Calculated properties

Calculations on substitutional calcium (Ca_Ru) in hexagonal ruthenium (#194) with r2SCAN yield a relaxation volume in a 216-site supercell of 8.5 Å³, a shortest defect–Ru distance of 2.74 angstrom and a Q_Bader(Ca), defect atom of 1.14 e. Calculations on a sodium-for-calcium substitution (Na_Ca) in cubic calcium fluoride (#225) (in its lowest form at each charge) with HSE06 (remark: not checked against measurements) yield an Ω_rel for q = -1 with EF at the valence-band maximum of 4.6 Å³, a relaxation volume ΔV_rel of the -1 charge state, Fermi energy at the conduction band edge of -7.5 Å³, a biaxial strain coefficient of the formation energy ((001) plane, tensile strain positive) in charge state -1, Fermi energy at the valence-band maximum of -36 meV/% and a first derivative of the defect formation energy with respect to tensile strain, [110] uniaxial stress, q = -1, Fermi level pinned at the top of the valence band of -9 meV/%. With r2SCAN, we obtain for an yttrium-for-gallium substitution (Y_Ga) in β-gallium oxide (in its lowest form at each charge) (remark: not checked against measurements) a relaxation volume of the defect with charge 0 of 12.9 Å³, a slope of the defect formation energy versus biaxial strain in the (001) plane (tensile positive) for charge state 0 of -231 meV/% and a formation energy change per unit tensile strain under [100] uniaxial stress, defect charge 0 of -46 meV/%. With r2SCAN, we obtain for B at a vacancy trap site in hexagonal titanium (#194) (B next to 12 Ti) (remark: rough, from a coarse k-mesh) a V_rel of -12.9 Å³. Calculations on a sulfur-for-oxygen substitution (S_O) in α-quartz silica (in its lowest form at each charge) with DD-r2SCAN (remark: not checked against measurements) yield a relaxation volume of the defect with charge 0 of 20.9 Å³, a slope of the defect formation energy versus biaxial strain in the (001) plane (tensile positive) for charge state 0 of -90 meV/%, a dE_f/dε for uniaxial stress ∥ [100] (ε > 0 in tension, q = 0, min. over orientations) of -62 meV/% and a maximum ∂E_form/∂ε over orientations, uniaxial tension along [100] with lateral relaxation, charge state 0 of -23 meV/%. Calculations on the oxygen-oxygen pair (O_C–O_C) in 4H-silicon carbide (#186) (in its lowest form at each charge) with DD-r2SCAN (remark: not checked against measurements) yield a relaxation volume of the defect with charge 0 of 3.1 Å³, a slope of the defect formation energy versus biaxial strain in the (001) plane (tensile positive) for charge state 0 of -75 meV/%, a dE_f/dε for uniaxial stress ∥ [100] (ε > 0 in tension, q = 0, min. over orientations) of -156 meV/% and a maximum ∂E_form/∂ε over orientations, uniaxial tension along [100] with lateral relaxation, charge state 0 of 73 meV/%. Calculations on Pt on Ni's site in NiSi2 (Fm-3m) with r2SCAN (remark: the real crystal may never be dilute in its defects) yield a relaxation volume in a 192-site supercell of 10.0 Å³, a shortest defect–Si distance of 2.45 angstrom and a Q_Bader(Pt), defect atom of -2.29 e. With r2SCAN, we obtain for the boron-hydrogen pair (B_Ge–H_i) in germanium-I (in its lowest form at each charge) a relaxation volume of the defect with charge 0 of -9.9 Å³, a slope of the defect formation energy versus biaxial strain in the (001) plane (tensile positive) for charge state 0 of 58 meV/%, a dE_f/dε for uniaxial stress ∥ [110] (ε > 0 in tension, q = 0, min. over orientations) of 10 meV/% and a maximum ∂E_form/∂ε over orientations, uniaxial tension along [110] with lateral relaxation, charge state 0 of 47 meV/%. Calculations on the oxygen-vacancy pair (O_N–V_N) in wurtzite aluminum nitride (#186) (in the lowest form on its migration path) with r2SCAN (remark: the pair may not be bound; a rival form or path lies close; a doubtful electronic state; not checked against measurements) yield an Ω_rel for q = +2 with EF at the valence-band maximum of -0.6 Å³ and a relaxation volume ΔV_rel of the +2 charge state, Fermi energy at the conduction band edge of 12.9 Å³. With PBEsol, we obtain for the manganese interstitial (Mn_i) in orthorhombic hafnium oxide (#29) (in the lowest form on its migration path) (remark: depends on the cell's size; not checked against measurements) an Ω_rel for q = +3 with EF at the valence-band maximum of 13.0 Å³ and a relaxation volume ΔV_rel of the +3 charge state, Fermi energy at the conduction band edge of 18.5 Å³. Calculations on a rhodium-for-hafnium substitution (Rh_Hf) in monoclinic HZO (#7) (an ordered alloy, in its lowest form at each charge) with DD-r2SCAN (remark: not checked against measurements) yield an Ω_rel for q = -1 with EF at the valence-band maximum of 1.1 Å³, a relaxation volume ΔV_rel of the -1 charge state, Fermi energy at the conduction band edge of -1.1 Å³, a biaxial strain coefficient of the formation energy ((001) plane, tensile strain positive) in charge state -1, Fermi energy at the valence-band maximum of 0 meV/% and a first derivative of the defect formation energy with respect to tensile strain, [100] uniaxial stress, q = -1, Fermi level pinned at the top of the valence band of 4 meV/%. With r2SCAN, we obtain for a tungsten-for-silicon substitution (W_Si) in cubic cobalt disilicide (#225) a relaxation volume in a 192-site supercell of 6.5 Å³, a shortest defect–Co distance of 2.32 angstrom and a Q_Bader(W), defect atom of 0.88 e.